When the etch step (*CH2)SiF3 + HCl(g) → *CH3 + SiClF3(g) (HCl breaking the last Si-C back bond) on α-cristobalite SiO2(101) with 4.9 single silanols per nm² (1.63 nm² cell) is calculated with r2SCAN+rVV10, the vacuum-referenced energy of the slab's highest occupied state after reaction and desorption of any volatile product is -7.99 eV, the slab LUMO energy vs. vacuum after reaction, with any gas-phase product removed is -1.37 eV and the shift in the out-of-plane dipole per cell relative to the pre-step surface (positive toward vacuum, after reaction and loss of any volatile product) is 0.23 e Å.